DFT results

Crystal & Symmetry & Case & Theory & Remark & Result \\
\hline
gaseous Si(NMe2)4 & - & name: tetrakis(dimethylamino)silane & binary-encounter-Bethe (BEB) theory on Hartree-Fock orbitals with an ωB97M-V threshold & not checked against measurements & total electron ionization cross section at 50 eV 31.2 Å²; total electron ionization cross section at 70 eV 33.4 Å²; total electron ionization cross section at 100 eV 32.7 Å²; total electron ionization cross section at 200 eV 26.1 Å²; total electron ionization cross section at 500 eV 15.3 Å²; total electron ionization cross section at 1000 eV 9.30 Å² \\
CH3C(CH)OH(a) → CH3C(C)OH(a) + H(a) on the (110) face of CsCl-prototype RuSi terminated by both Ru and Si & - & - & RPBE//rev-vdW-DF2 & not checked against measurements & ΔEr (each adsorbed species calculated separately) -0.12 eV \\
Ru(acac)2 adsorbate on the (0001) face of Ru bearing an adlayer of 15.7 silicon atoms per square nanometer & - & 1.59 nm² cell, acac: acetylacetonate & optB88-vdW//rev-vdW-DF2 & the same calculation in rev-vdW-DF2 missed its lab check on clean surfaces; the search may have missed a lower arrangement of the layer & formation energy ΔEf with respect to solid ruthenium and gaseous CH4, H2O and H2 7.88 eV \\
otherwise H-terminated Si(001)-(2×1) & - & reaction SnH3* → SnH* + H2(g) (elimination from an adsorbed fragment; the group's H leaves with one of its own H atoms) at the two atoms of one dimer (Ge-SnH3 and Ge-H), slab model with a 2.36 nm² lateral cell & transition-state theory on HSE06-D3(BJ)//r2SCAN+rVV10 & not checked against measurements; a higher saddle may lie on the way; the surface rearranged as it relaxed & log₁₀ of the first-order rate constant for barrier crossing at 400 °C, in s⁻¹ 2.7; log₁₀ of the first-order rate constant for barrier crossing at 600 °C, in s⁻¹ 5.0; log₁₀ of the first-order rate constant for barrier crossing at 800 °C, in s⁻¹ 6.5; log₁₀ of the first-order rate constant for barrier crossing at 1000 °C, in s⁻¹ 7.5 \\
InGaZnO4 (amorphous, low density, 5.53 g/cm³) & - & Zn atom (bonded to 4 O; 3.51 Å from the defect) at an O vacancy (charge 0; the missing O was bonded to 1 In, 1 Ga and 1 Zn; nearest metals Zn at 1.4 Å, Ga at 1.7 Å, In at 1.9 Å, Zn at 2.8 Å and Zn at 3.4 Å) & LAK on r2SCAN geometries & such values missed their lab check; a learned potential made the glass & C_Q (e²qQ/h) of ⁶⁷Zn 34.4 MHz \\
a-SiO2 with a surface OH coverage of 4.1 per nm² & - & reaction O-H* + HfCl4 → O-HfCl3* + HCl at a full inhibitor layer of butyl(dimethylamino)dimethylsilane (bound by SiMe2(nBu)(NMe2) + H* → SiC6H15* + C2H7N; 2.1 per nm²), 1.45 nm² supercell, gas pressure 10 Pa & transition-state theory on optB88-vdW//r2SCAN+rVV10 & not checked against measurements; an unconfirmed saddle; one patch of a glass that a learned potential made; the slab has a lower form; with estimated vibrations & Arrhenius parameter Ea for the rate constant from the adsorbed state at 250 °C 0.82 eV; log10(k/s⁻¹) from the adsorbed state at 250 °C 5.2; lg(k_rev/s⁻¹), T = 250 °C 11.9; log10 of the reactive sticking coefficient at 250 °C -3.5 \\
amorphous In-Ga-Zn oxide (In:Ga:Zn = 1:3:2) & - & O atom (neighbours Ga at 1.86 Å (which has 4 O), Ga at 1.92 Å (5 O), In at 2.13 Å (5 O)), defect-free, quenched sample 7 & LAK ΔSCF on r2SCAN geometries & not checked against measurements; a learned potential made the glass & oxygen 1s core-level binding energy minus its mean value in the film without defects 0.14 eV \\
the Σ3 (11-1)/(-1-15)[1-10] asymmetric tilt grain boundary in CsCl-type RuAl & - & - & GGA-PBEsol & not checked against measurements & grain boundary energy per unit area 1.014 J/m² \\
gas-phase reaction SiMe3(OMe) + H2O → SiMe2(OH)(OMe) + CH4 & - & - & CCSD(T)//PBE0-D3(BJ) & - & ΔH(298 K) of reaction -114.7 kJ mol⁻¹ \\
BN & F-43m & C on B's site next to interstitial H, in its lowest form at each charge & HSE & not checked against measurements & relaxation volume in charge state -2 with the Fermi level at the valence band maximum 10.6 Å³; charge-state -2 relaxation volume, Fermi level pinned to the conduction band edge 9.6 Å³; minimum dE_f/dε over defect orientations for biaxial tensile strain in the (001) plane, q = -2, EF at the VBM -533 meV/%; max. slope of formation energy vs. (001) biaxial tensile strain across orientational variants of the defect, q = -2, EF = VBM -189 meV/%; strain sensitivity of the defect formation energy under [110] uniaxial tensile stress, signed minimum over orientations (q = -2, Fermi level at VBM) -330 meV/%; maximum strain derivative of the defect formation energy over orientations, uniaxial tension along [110], charge state -2, Fermi level at the VBM 23 meV/% \\
hydroxylated monoclinic HfO2(-111), with 2.3 terminal OH, 2.3 bridging OH and 2.3 H2O per nm² & - & band of the Hf-O stretch of OH bonded to Hf (3 modes per cell), 1.3 nm² cell & r2SCAN+rVV10 & - & mean internuclear distance r of the bonds taking part in the stretch 2.089 Å; bond-parallel Cartesian force constant k∥ between the two bonded atoms 9.6 eV/Å² \\
MoSi2 & - & step along [3-31] on the (110) surface, C11b structure, unreconstructed, one layer high, from the vicinal (4 3 -3) surface with terraces 7.9 Å wide & LDA on rescaled PBEsol geometries & the same calculation in r2SCAN+rVV10 missed its lab check & step energy per repeat unit along the edge 1146 meV; step energy per unit length 147.0 meV/Å \\
α-AlF3(01-12) at its sixfold-coordinated site & - & ligand transfer F* + Si(CH3)4 → CH3* + SiF(CH3)3, which hands CH3 to a top Al atom (originally bonded to 6 F), periodic surface cell, 1.92 nm² in area & RPBE//r2SCAN+rVV10 & not checked against measurements & reactant adsorption energy before reaction (negative means binding) 0.12 eV; energy of the adsorbed product state with respect to the separated reactants 1.70 eV; energy change of reaction at infinite separation of reactants and products, using the lowest-energy form of the surface found 0.48 eV \\
first intermediate in the aqueous cleavage of the Si-O bond of Si(OSiH3)2F-OSiH3 (a cluster model of SiO2) by H3PO4 with H3O⁺ & - & 3 further explicit waters, etchant at 1 mol/L, its parts already together, associative path; at this point: adduct & B3LYP-D4/C-PCM & - & internuclear distance of the scissile Si–O bond to the leaving group 1.642 Å \\
Sr-doped monoclinic Hf0.5Zr0.5O2 (P21/c) with Sr on 3.12% of cation sites and charge-compensating vacancies on 1.56% of O sites & - & epitaxially strained to the (001) plane of the polar phase at +3% biaxial strain, in its own lowest-energy orientation, single Zr16Hf15SrO63 SQS & r2SCAN+rVV10 & - & mean qB(Sr) 1.59 e; mean qB(Hf) 2.72 e; mean qB(Zr) 2.68 e; mean qB(O) -1.35 e \\
single Ni adatom on Si(111), with one CH3 on each top Si atom & - & unreacted with the surface & HSE06+D3(BJ)//r2SCAN+rVV10 & the same calculation in r2SCAN+rVV10 missed its lab check; an atom lies within the surface & E_bind vs. free atom (> 0 if bound) 3.20 eV \\
amorphous mixed oxide of indium, gallium and zinc in the atomic proportions 1:3:6 & - & Zn atom (bonded to 4 O; 3.00 Å from the defect) at an O vacancy (charge 0; the missing O was bonded to 1 In and 2 Zn; nearest metals Zn at 1.6 Å, Zn at 1.7 Å, In at 1.9 Å, Zn at 3.0 Å and Zn at 3.0 Å) & HSE06 on r2SCAN geometries & such values missed their lab check; a learned potential made the glass & C_Q (e²qQ/h) of ⁶⁷Zn -17.0 MHz \\
amorphous mixed oxide of indium, gallium and zinc in the atomic proportions 2:1:1 & - & O atom (bonded to 3 In; 3.08 Å from the defect) at interstitial H (charge -1; as a hydroxyl; nearest metals Zn at 2.5 Å, Zn at 2.6 Å, Ga at 2.7 Å, In at 2.8 Å and Ga at 3.0 Å) & HSE06 on r2SCAN geometries & such values missed their lab check; a learned potential made the glass; the structure isn't a minimum in HSE06; metals trap two of the electrons, and in HSE06 such forms are almost never as stable as charge +1; includes a lasting rearrangement of the glass; the sign means little, as η is near 1 & nuclear quadrupole coupling constant C_Q of ¹⁷O 4.20 MHz \\
a-Al2O3 with a surface OH coverage of 7.2 per nm² & - & MoCl5 adsorbed on a full inhibitor layer of methanethiol (bound by MeSH + OH* → CH3S* + H2O; 4.5 per nm²), less one molecule per cell,, 1.11 nm² supercell, gas pressure 10 Pa & transition-state theory on rev-vdW-DF2//r2SCAN+rVV10 & not checked against measurements; one patch of a glass that a learned potential made; the slab has a lower form; with estimated vibrations & log10(θ) at adsorption-desorption equilibrium for the intact molecule, 400 °C, reactions ignored -4.6 \\
niobium metal & Im-3m, no. 229 & self-supporting film (orientation (110), thickness 1.17 nm), thickness of 5 atomic planes & PBEsol on rescaled r2SCAN geometries & not checked against measurements & per-atom excess energy E_exc vs. bulk (0 K) 0.438 eV per atom; surface excess energy based on nominal area at 0 K 2.30 J/m² \\
homogeneous gas reaction TaI5 + SiH2 → Ta(SiH2I)I4 (bond insertion) & - & - & r2SCAN-D4//ωB97X-D3(BJ) & the same calculation in ωB97M-V missed its lab check on transition metals' reaction enthalpies; the bond is only partly broken in the product & molar reaction enthalpy ΔrH at T = 298 K -233.1 kJ mol⁻¹ \\
zero-bias junction of FE Hf0.5Zr0.5O2(001) (Pca2_1) with C-terminated TiC(111) on both sides & - & 8 cation planes thick, ordered alloy, rock-salt TiC strained to fit the film, single domain, polarization counted from cubic fluorite & PBEsol with a finer k-mesh on r2SCAN+rVV10 geometries & the same calculation in HSE06 missed its lab check; an electrode reconstructed; an interface reacted & electron barrier height for polarization directed away from the interface 1.74 eV; φBn at the interface where P points from the film into the electrode 1.94 eV; Φp (P pointing away from the interface) 2.35 eV; φBp at the interface where P points from the film into the electrode 2.15 eV \\
amorphous Si3N4 film surface with NH2 and NH site densities of 4.3 and 4.3 nm⁻², respectively & - & reaction [C5H7O2]* + RuCp2 → C5H5* + [C5H7O2]Ru(C5H5) (RuCp2 = bis(cyclopentadienyl)ruthenium) at a full inhibitor layer of acetylacetone (enol) (bound by Hacac + NH2* → C5H7O2* + NH3; 3.4 per nm²), 1.16 nm² supercell, gas pressure 10 Pa & transition-state theory on ωB97M-V//r2SCAN+rVV10 & not checked against measurements; from a constrained structure, not a true saddle; its edge-sharing tetrahedra may be unusually reactive; one patch of a glass that a learned potential made; the final products' energy is unknown; the slab has a lower form; with estimated vibrations & log10 of the net rate per site in s⁻¹ at 150 °C, ignoring competing reactions -80.3; log10 of the net rate per site in s⁻¹ at 250 °C, ignoring competing reactions -65.0; log10 of the net rate per site in s⁻¹ at 350 °C, ignoring competing reactions -54.7 \\
bare Cu(111) & - & reaction AlMe2(OiPr) → AlMe(OiPr)* + Me* (AlMe2(OiPr) = isopropoxodimethylaluminium) at a full inhibitor layer of acetic acid (bound by AcOH → C2H3O2* + ½ H2; 6.7 per nm²), 1.48 nm² cell & rev-vdW-DF2//r2SCAN+rVV10 & not checked against measurements; a higher saddle may lie on the way; an unconfirmed saddle; the inhibitors move aside, over an unknown barrier & ETS − E(separated reactants) 0.72 eV; activation barrier from the adsorbed state 1.14 eV; inhibitor-induced shift in transition-state energy (inhibited minus uninhibited surface, each at its best site) 1.46 eV \\
an isolated pair of neutral Nb and Hg atoms & - & lowest electronic state found, the interaction energy over the bare nuclei's repulsion & scalar-relativistic r2SCAN & not checked against measurements & screening function χ at an internuclear separation of 0.35 Å 0.0813; screening function χ at an internuclear separation of 0.4 Å 0.0640; screening function χ at an internuclear separation of 0.45 Å 0.0503; screening function χ at an internuclear separation of 0.5 Å 0.0398; screening function χ at an internuclear separation of 0.6 Å 0.0261; screening function χ at an internuclear separation of 0.7 Å 0.0178 \\
pre-reactive complex of the abstraction TiF4 + CH3 → TiF3 + CH3F in the gas phase & - & doublet spin state & PW6B95-D3(BJ)//ωB97X-D3(BJ) & not checked against measurements & enthalpy change from the free reactants at 298 K -10.2 kJ mol⁻¹ \\
Si-O bond breaking by H3PO4(aq) plus H3O⁺(aq) in SiO2 modeled as a Si(OSiH3)F2-OSiH3 cluster & - & 1 M pre-complexed etchant, +3 explicit H2O, associative route & r2SCAN-D4/SMD//B3LYP-D4 & this method missed its lab check & ΔGRC relative to isolated reactants (T = 25 °C) 22.0 kJ mol⁻¹; free-energy difference at 25 °C (first intermediate, an adduct, minus separated reactants) 47.0 kJ mol⁻¹; G_rel of intermediate 2 (adduct, 25 °C, reference: reactants at infinite separation) 43.4 kJ mol⁻¹; ΔG(separated reactants → adduct IM3) at 25 °C 56.3 kJ mol⁻¹; relative Gibbs energy of TS3 (Si-O scission, 25 °C, separated reactants = 0) 60.7 kJ mol⁻¹; ΔG(separated reactants → product complex) at 25 °C 37.5 kJ mol⁻¹ \\
disilicon dinitride oxide & Cmc21, no. 36 & H in an interstitial position (H(i)), charge 0, spin 1/2, about Cs symmetry, nucleus: O with 2 Si at 1.62 Å, 2.44 Å from the atom with the most spin & PBEsol on HSE06 geometries & this charge is never the stable one & a_iso(¹⁷O) -15.8 MHz; ¹⁷O dipolar hyperfine coupling T (A∥ = a_iso + 2T) -3.75 MHz; nuclear quadrupole coupling constant of ¹⁷O -5.07 MHz; Voronoi spin population of the atom 0.023 electrons \\
the gas-phase dissociative electron attachment e⁻ + SnH2F2 → SnHF2⁻ + H & - & - & CCSD(T)//ωB97X-D3(BJ) & not checked against measurements & thermodynamic threshold energy at 0 K 0.11 eV \\
gas-phase reaction Mo(MeCp)(CO)2(NO) + Si(OH)4 → Mo(OSi(OH)3)(CO)2(NO) + MeCpH & - & second reactant: a molecular model of a silanol, in a model with no Si-H; surface modeled: silica; MeCpH: 1-methylcyclopentadiene & ωB97X-D3(BJ) & - & distance between the Mo and C atoms of the reacting bond in the first reactant 2.33 Å; BO_Mayer(Mo–C) of the reacting bond in reactant 1 1.75; Hirshfeld charge of Mo in the first reactant 0.35 e; d(H–O) of the reacting bond in the second reactant 0.96 Å; MBO(H–O) for the reacting bond in the second reactant 0.94 \\
wurtzite CoO(0001) with 5.7 bridging OH per nm² (a model of cobalt's native oxide) & - & MoF6 adsorbed, 1.40 nm² cell, gas at 10 Pa & transition-state theory on optB88-vdW//r2SCAN+rVV10 & not checked against measurements; includes a rearrangement of the surface; this method nearly closes the oxide's gap & log10(θ) at adsorption-desorption equilibrium for the intact molecule, 250 °C, reactions ignored 0.0 \\
bixbyite yttria & - & complex formed by H in an interstitial position and an Al dopant on an Y site (H(i)–Al(Y)), charge-state-specific ground-state geometry & r²SCAN & one charge would lose its carrier to a band; not checked against measurements & (2+/+) charge transition level above the VBM 0.00 eV; linear pressure coefficient of ε(+2/+1) − E_VBM -14 meV/GPa; pressure derivative of the (+2/+1) level depth below the conduction-band minimum 41 meV/GPa \\